Simulation summary

According to HSE06, LuMn2O6 (space group P-31m, no. 162) has a heat of formation of -2.01 eV per atom. At the PBEsol level, KIrTe2 (space group P-3m1, no. 164) shows a heat of formation of -0.53 eV per atom. According to PET-OMAD-S (machine-learned potential), Sr2MgPbS4 (space group P2/m, no. 10) has a VRH shear modulus G of 31.01 GPa, a modulus of elasticity (Hill average) of 78.78 GPa, a Hill-averaged Poisson ratio of 0.270, a polycrystalline longitudinal sound velocity of 4.634 km/s, a shear sound speed (polycrystalline) of 2.601 km/s and a Debye characteristic temperature from elastic data of 297.8 K. According to r2SCAN, TiRu3 (space group P6_3/mmc, no. 194) (remark: doubtful: two programs disagree under PBEsol) has a density ρ of 10.42 g/cm3.